Simulation summary

Crystal & Symmetry & Theory & Remark & Result \\
\hline
YBi$_{2}$NiO$_{6}$ & R3, No. 146 & r²SCAN+U and HSE06 & signs depend on the cell's orientation & piezoelectric stress coefficient (e11) -1.48 C/m²; piezoelectric stress coefficient (e14) -0.96 C/m²; piezoelectric stress coefficient (e15) -0.76 C/m²; piezoelectric stress coefficient (e22) -0.84 C/m²; piezoelectric stress coefficient (e31) -1.53 C/m²; piezoelectric stress coefficient (e33) -0.19 C/m² \\
AgTeO$_{3}$ & P2$_{1}$/m, No. 11 & DFT (r2SCAN) & - & static dielectric constant 24.8 \\